According to r2SCAN meta-GGA, Al4Ta11 in P2/m, No. 10 has an Ead of H using r²SCAN of -1.24 eV.